DFT results

Au1 Pt2 Zn1 [P4/mmm] / r²SCAN / states at the Fermi level: 0.35 per eV per atom
Cs3 F9 La1 Na2 [P3̄m1] / r²SCAN / mean Bader charge (Cs): 0.92 e / mean Bader charge (Na): 0.90 e / mean Bader charge (La): 2.29 e / mean Bader charge (F): -0.76 e
Ba1 N2 Zr1 [P4/nmm] / r²SCAN / electrons per atom (filled shells, Ba 5p): 5.9 / band centre from the valence band top (filled shells, Ba 5p): -12.26 eV / electrons per atom (filled shells, Zr 4d): 2.3 / band centre from the valence band top (filled shells, Zr 4d): -2.59 eV / electrons per atom (filled shells, N 2p): 4.3 / band centre from the valence band top (filled shells, N 2p): -1.73 eV
Bi1 Ni2 Zr2 [P4/mbm] / r²SCAN / mean Bader basin volume (Zr): 14.8 Å³ / mean Bader basin volume (Ni): 16.8 Å³ / mean Bader basin volume (Bi): 26.2 Å³
Co3 Sc2 Si4 [Cmce] / r²SCAN / resistivity times mean free path along worst axis: 25.3 ×10⁻¹⁶ Ω m²
Ca1 Cd1 P2 Rb2 [Ibam] / r²SCAN+rVV10 / formation energy: -0.73 eV/atom
Au1 Cs1 Gd1 Te3 [Cmcm] / r²SCAN+rVV10 / states at the Fermi level: 0.49 per eV per atom
HgGa2Cl8 [C2/m] / r²SCAN+rVV10 / electron density of states mass: 0.93 m_e / effective density of conduction states at 300 K: 2.2e+19 per cm³ / distance to the next conduction band: 1.67 eV / hole mass: 9.4 m_e / hole density of states mass: 12 m_e / effective density of valence states at 300 K: 1e+21 per cm³